[hybrid DFT (HSE06)] cubic diamond (C), defect pair of Al on a lattice site and N on a lattice site (Al_C–N_C), lowest formation energy configuration for each q: lowest principal elastic dipole moment at charge 0 (positive sign: defect expands the lattice) = 25.1 eV, second-largest principal component of the elastic dipole tensor for charge state 0 (positive if the defect expands the lattice) = 28.1 eV, highest principal component of the elastic dipole tensor, P_max (charge state 0, positive for expansion of the host) = 28.1 eV
[DFT (r2SCAN)] zinc-blende AsGa, defect pair of a Cu substitutional on Ga and a Si substitutional on As (Cu_Ga–Si_As), lowest formation energy configuration for each q: min eig(Pij), elastic dipole tensor, q = -1, EF − E_VBM = 0 (positive for expansion) = -12.2 eV, intermediate principal component of the defect elastic dipole in charge state -1, Fermi energy at the valence-band maximum, positive for a defect that expands the host = 1.0 eV, largest principal elastic dipole component, q = -1, Fermi level referenced to and set at the VBM (positive sign for lattice dilation) = 1.0 eV
[DD-r2SCAN] wurtzite GaN [P6_3mc, No. 186], defect pair of a Mg substitutional on Ga and a Sn substitutional on Ga (Mg_Ga–Sn_Ga), lowest formation energy configuration for each q (remark: not checked against measurements): lowest principal elastic dipole moment at charge 0 (positive sign: defect expands the lattice) = 9.8 eV, second-largest principal component of the elastic dipole tensor for charge state 0 (positive if the defect expands the lattice) = 12.6 eV, highest principal component of the elastic dipole tensor, P_max (charge state 0, positive for expansion of the host) = 12.6 eV
[hybrid DFT (HSE06)] ordered Hf0.5Zr0.5O2 [Pc, No. 7], defect pair of a C substitutional on O and a Sr substitutional on Hf (C_O–Sr_Hf), ordered alloy, lowest-energy configuration for each charge state (remark: not checked against measurements): lowest principal elastic dipole moment at charge 0 (positive sign: defect expands the lattice) = 15.7 eV, second-largest principal component of the elastic dipole tensor for charge state 0 (positive if the defect expands the lattice) = 23.8 eV, highest principal component of the elastic dipole tensor, P_max (charge state 0, positive for expansion of the host) = 36.0 eV
[DFT (r2SCAN)] alpha-Al2O3, defect pair of a C substitutional on Al and a Ge substitutional on Al (C_Al–Ge_Al), lowest formation energy configuration for each q (remark: not checked against measurements): lowest principal elastic dipole moment at charge 0 (positive sign: defect expands the lattice) = 0.4 eV, second-largest principal component of the elastic dipole tensor for charge state 0 (positive if the defect expands the lattice) = 0.4 eV, highest principal component of the elastic dipole tensor, P_max (charge state 0, positive for expansion of the host) = 6.0 eV
[DFT (r2SCAN)] rutile GeO2, defect pair of a Nb substitutional on Ge and a Ge monovacancy (Nb_Ge–V_Ge), at the energy minimum of the migration path (remark: a rival form or path lies close; not checked against measurements): min eig(Pij), elastic dipole tensor, q = -3, EF − E_VBM = 0 (positive for expansion) = 11.6 eV, intermediate principal component of the defect elastic dipole in charge state -3, Fermi energy at the valence-band maximum, positive for a defect that expands the host = 23.5 eV, largest principal elastic dipole component, q = -3, Fermi level referenced to and set at the VBM (positive sign for lattice dilation) = 25.9 eV
[DFT (r2SCAN)] zircon-type HfO4Si, defect pair of a Si-on-Hf antisite and a Ti substitutional on Hf (Si_Hf–Ti_Hf), lowest formation energy configuration for each q (remark: the supercell may bias an open shell's anisotropy; not checked against measurements): min eig(Pij), elastic dipole tensor, q = +1, EF − E_VBM = 0 (positive for expansion) = -31.4 eV, intermediate principal component of the defect elastic dipole in charge state +1, Fermi energy at the valence-band maximum, positive for a defect that expands the host = -26.4 eV, largest principal elastic dipole component, q = +1, Fermi level referenced to and set at the VBM (positive sign for lattice dilation) = -10.0 eV
[DFT (r2SCAN)] MgO [Fm-3m, No. 225], defect pair of a Ti substitutional on Mg and a H interstitial defect (Ti_Mg–H_i), lowest formation energy configuration for each q (remark: the supercell may bias an open shell's anisotropy; not checked against measurements): min eig(Pij), elastic dipole tensor, q = -1, EF − E_VBM = 0 (positive for expansion) = 11.7 eV, intermediate principal component of the defect elastic dipole in charge state -1, Fermi energy at the valence-band maximum, positive for a defect that expands the host = 13.8 eV, largest principal elastic dipole component, q = -1, Fermi level referenced to and set at the VBM (positive sign for lattice dilation) = 13.8 eV
[hybrid DFT (HSE06)] 4H-CSi, defect pair of a Cl substitutional on C and a Ga substitutional on Si (Cl_C–Ga_Si), lowest formation energy configuration for each q (remark: not checked against measurements): min eig(Pij), elastic dipole tensor, q = +1, EF − E_VBM = 0 (positive for expansion) = 14.4 eV, intermediate principal component of the defect elastic dipole in charge state +1, Fermi energy at the valence-band maximum, positive for a defect that expands the host = 23.5 eV, largest principal elastic dipole component, q = +1, Fermi level referenced to and set at the VBM (positive sign for lattice dilation) = 26.1 eV
[DFT (r2SCAN)] rock-salt CTa, F interstitial defect (F_i), at the energy minimum of the migration path (remark: not checked against measurements): minimum principal component of the elastic dipole tensor (positive = expansive) = 16.1 eV, intermediate principal elastic dipole component (sign convention: positive = expansive) = 29.2 eV, maximum eigenvalue of the elastic dipole tensor Pij (positive = expansive) = 38.0 eV
[hybrid DFT (HSE06)] wurtzite AlN, defect pair of a Hf substitutional on Al and a Mg substitutional on Al (Hf_Al–Mg_Al), lowest formation energy configuration for each q (remark: not checked against measurements): lowest principal elastic dipole moment at charge 0 (positive sign: defect expands the lattice) = 10.1 eV, second-largest principal component of the elastic dipole tensor for charge state 0 (positive if the defect expands the lattice) = 19.0 eV, highest principal component of the elastic dipole tensor, P_max (charge state 0, positive for expansion of the host) = 20.3 eV
[DD-r2SCAN] Cu2O [Pn-3m], Zn on Cu's site next to a vacancy of Cu, in its lowest form at each charge (remark: not checked against measurements): lowest principal elastic dipole moment at charge 0 (positive sign: defect expands the lattice) = -18.0 eV, second-largest principal component of the elastic dipole tensor for charge state 0 (positive if the defect expands the lattice) = -13.6 eV, highest principal component of the elastic dipole tensor, P_max (charge state 0, positive for expansion of the host) = -13.0 eV
[DFT (r2SCAN)] HfO2 [Pca21], Sr on Hf's site next to Sr on Hf's site, in its lowest form at each charge (remark: the supercell may bias an open shell's anisotropy; not checked against measurements): min eig(Pij), elastic dipole tensor, q = -1, EF − E_VBM = 0 (positive for expansion) = 29.9 eV, intermediate principal component of the defect elastic dipole in charge state -1, Fermi energy at the valence-band maximum, positive for a defect that expands the host = 40.2 eV, largest principal elastic dipole component, q = -1, Fermi level referenced to and set at the VBM (positive sign for lattice dilation) = 47.9 eV
[DFT (r2SCAN)] diamond cubic Si [Fd-3m, No. 227], defect pair of Bi on a lattice site and Se on a lattice site (Bi_Si–Se_Si), lowest formation energy configuration for each q: min eig(Pij), elastic dipole tensor, q = +1, EF − E_VBM = 0 (positive for expansion) = 8.3 eV, intermediate principal component of the defect elastic dipole in charge state +1, Fermi energy at the valence-band maximum, positive for a defect that expands the host = 8.3 eV, largest principal elastic dipole component, q = +1, Fermi level referenced to and set at the VBM (positive sign for lattice dilation) = 17.9 eV
[DFT (r2SCAN)] m-O2Zr, defect pair of a C substitutional on O and a Nb substitutional on Zr (C_O–Nb_Zr), lowest formation energy configuration for each q (remark: not checked against measurements): min eig(Pij), elastic dipole tensor, q = +3, EF − E_VBM = 0 (positive for expansion) = -4.3 eV, intermediate principal component of the defect elastic dipole in charge state +3, Fermi energy at the valence-band maximum, positive for a defect that expands the host = 1.8 eV, largest principal elastic dipole component, q = +3, Fermi level referenced to and set at the VBM (positive sign for lattice dilation) = 7.6 eV
[DD-r2SCAN] rhombohedral AlLaO3 [R-3c, No. 167], defect pair of a N substitutional on O and a H interstitial defect (N_O–H_i), lowest formation energy configuration for each q (remark: rough, as the host's stress is far from linear; the pair may not be bound; not checked against measurements): min eig(Pij), elastic dipole tensor, q = -2, EF − E_VBM = 0 (positive for expansion) = 4.5 eV, intermediate principal component of the defect elastic dipole in charge state -2, Fermi energy at the valence-band maximum, positive for a defect that expands the host = 15.1 eV, largest principal elastic dipole component, q = -2, Fermi level referenced to and set at the VBM (positive sign for lattice dilation) = 19.8 eV
[DFT (r2SCAN)] beta-Ga2O3 [C2/m], Ca on Ga's site next to Si on Ga's site, in its lowest form at each charge (remark: not checked against measurements): lowest principal elastic dipole moment at charge 0 (positive sign: defect expands the lattice) = 4.7 eV, second-largest principal component of the elastic dipole tensor for charge state 0 (positive if the defect expands the lattice) = 8.7 eV, highest principal component of the elastic dipole tensor, P_max (charge state 0, positive for expansion of the host) = 11.5 eV
[hybrid DFT (HSE06)] low quartz (O2Si), defect pair of a C substitutional on Si and a S substitutional on O (C_Si–S_O), lowest formation energy configuration for each q (remark: the supercell may bias an open shell's anisotropy; not checked against measurements): min eig(Pij), elastic dipole tensor, q = +1, EF − E_VBM = 0 (positive for expansion) = -9.6 eV, intermediate principal component of the defect elastic dipole in charge state +1, Fermi energy at the valence-band maximum, positive for a defect that expands the host = -6.4 eV, largest principal elastic dipole component, q = +1, Fermi level referenced to and set at the VBM (positive sign for lattice dilation) = 12.4 eV
[DD-r2SCAN] cubic BN, defect pair of a Be substitutional on B and a N monovacancy (Be_B–V_N), lowest formation energy configuration for each q (remark: not checked against measurements): min eig(Pij), elastic dipole tensor, q = +2, EF − E_VBM = 0 (positive for expansion) = 7.7 eV, intermediate principal component of the defect elastic dipole in charge state +2, Fermi energy at the valence-band maximum, positive for a defect that expands the host = 19.4 eV, largest principal elastic dipole component, q = +2, Fermi level referenced to and set at the VBM (positive sign for lattice dilation) = 19.4 eV
[DFT (r2SCAN)] bixbyite In2O3, defect pair of a Mo substitutional on In and a F interstitial defect (Mo_In–F_i), lowest formation energy configuration for each q (remark: the supercell may bias an open shell's anisotropy; not checked against measurements): lowest principal elastic dipole moment at charge 0 (positive sign: defect expands the lattice) = -0.7 eV, second-largest principal component of the elastic dipole tensor for charge state 0 (positive if the defect expands the lattice) = 2.2 eV, highest principal component of the elastic dipole tensor, P_max (charge state 0, positive for expansion of the host) = 2.9 eV
[DFT (r2SCAN)] bixbyite O3Sc2, defect pair of an Al substitutional on Sc and a Sc monovacancy (Al_Sc–V_Sc), lowest formation energy configuration for each q (remark: the pair may not be bound; not checked against measurements): min eig(Pij), elastic dipole tensor, q = -3, EF − E_VBM = 0 (positive for expansion) = -1.7 eV, intermediate principal component of the defect elastic dipole in charge state -3, Fermi energy at the valence-band maximum, positive for a defect that expands the host = 0.5 eV, largest principal elastic dipole component, q = -3, Fermi level referenced to and set at the VBM (positive sign for lattice dilation) = 7.3 eV
[DFT (PBEsol)] α-Ti [P6_3/mmc, No. 194], defect pair of Cr on a lattice site and a Ti vacancy (Cr_Ti–V_Ti), at the energy minimum of the migration path (remark: a rival form or path lies close; this method missed its lab check): minimum principal component of the elastic dipole tensor (positive = expansive) = -15.1 eV, intermediate principal elastic dipole component (sign convention: positive = expansive) = -12.4 eV, maximum eigenvalue of the elastic dipole tensor Pij (positive = expansive) = -2.9 eV
[DFT (r2SCAN)] hexagonal La2O3 [P-3m1, No. 164], defect pair of a Zr substitutional on La and an O monovacancy (Zr_La–V_O), lowest formation energy configuration for each q (remark: not checked against measurements): min eig(Pij), elastic dipole tensor, q = +3, EF − E_VBM = 0 (positive for expansion) = -9.9 eV, intermediate principal component of the defect elastic dipole in charge state +3, Fermi energy at the valence-band maximum, positive for a defect that expands the host = -9.6 eV, largest principal elastic dipole component, q = +3, Fermi level referenced to and set at the VBM (positive sign for lattice dilation) = 2.8 eV
[hybrid DFT (HSE06)] zinc-blende InP, defect pair of a S substitutional on P and an In monovacancy (S_P–V_In), lowest formation energy configuration for each q: min eig(Pij), elastic dipole tensor, q = -1, EF − E_VBM = 0 (positive for expansion) = -8.3 eV, intermediate principal component of the defect elastic dipole in charge state -1, Fermi energy at the valence-band maximum, positive for a defect that expands the host = -5.0 eV, largest principal elastic dipole component, q = -1, Fermi level referenced to and set at the VBM (positive sign for lattice dilation) = -3.2 eV
[DFT (r2SCAN)] zinc-blende GaSb [F-43m, No. 216], Cu substitutional on Ga (Cu_Ga), lowest formation energy configuration for each q (remark: not checked against measurements): min eig(Pij), elastic dipole tensor, q = -1, EF − E_VBM = 0 (positive for expansion) = -7.3 eV, intermediate principal component of the defect elastic dipole in charge state -1, Fermi energy at the valence-band maximum, positive for a defect that expands the host = -1.0 eV, largest principal elastic dipole component, q = -1, Fermi level referenced to and set at the VBM (positive sign for lattice dilation) = -1.0 eV
[DFT (r2SCAN)] zircon-type O4SiZr, Ge interstitial defect (Ge_i), at the energy minimum of the migration path (remark: a rival form or path lies close; not checked against measurements): lowest principal elastic dipole moment at charge 0 (positive sign: defect expands the lattice) = 13.2 eV, second-largest principal component of the elastic dipole tensor for charge state 0 (positive if the defect expands the lattice) = 19.1 eV, highest principal component of the elastic dipole tensor, P_max (charge state 0, positive for expansion of the host) = 26.2 eV
[DD-r2SCAN] fluorite CaF2, defect pair of a Na substitutional on Ca and a Na substitutional on Ca (Na_Ca–Na_Ca), lowest formation energy configuration for each q (remark: the supercell may bias an open shell's anisotropy; not checked against measurements): min eig(Pij), elastic dipole tensor, q = -1, EF − E_VBM = 0 (positive for expansion) = -1.6 eV, intermediate principal component of the defect elastic dipole in charge state -1, Fermi energy at the valence-band maximum, positive for a defect that expands the host = 3.4 eV, largest principal elastic dipole component, q = -1, Fermi level referenced to and set at the VBM (positive sign for lattice dilation) = 3.6 eV
[DFT (PBEsol)] cubic Y2O3 [Ia-3], interstitial Pd, in the lowest form on its migration path (remark: the supercell may bias an open shell's anisotropy; not checked against measurements): min eig(Pij), elastic dipole tensor, q = +2, EF − E_VBM = 0 (positive for expansion) = 8.6 eV, intermediate principal component of the defect elastic dipole in charge state +2, Fermi energy at the valence-band maximum, positive for a defect that expands the host = 8.6 eV, largest principal elastic dipole component, q = +2, Fermi level referenced to and set at the VBM (positive sign for lattice dilation) = 10.7 eV
[hybrid DFT (HSE06)] β-N4Si3 [P6_3/m, No. 176], defect pair of a Ge substitutional on Si and an O substitutional on N (Ge_Si–O_N), lowest formation energy configuration for each q (remark: not checked against measurements): min eig(Pij), elastic dipole tensor, q = +1, EF − E_VBM = 0 (positive for expansion) = 3.7 eV, intermediate principal component of the defect elastic dipole in charge state +1, Fermi energy at the valence-band maximum, positive for a defect that expands the host = 5.2 eV, largest principal elastic dipole component, q = +1, Fermi level referenced to and set at the VBM (positive sign for lattice dilation) = 5.2 eV
[DD-r2SCAN] diamond-cubic Ge [Fd-3m], Al on Ge's site next to As on Ge's site, in its lowest form at each charge: lowest principal elastic dipole moment at charge 0 (positive sign: defect expands the lattice) = 0.9 eV, second-largest principal component of the elastic dipole tensor for charge state 0 (positive if the defect expands the lattice) = 1.5 eV, highest principal component of the elastic dipole tensor, P_max (charge state 0, positive for expansion of the host) = 1.5 eV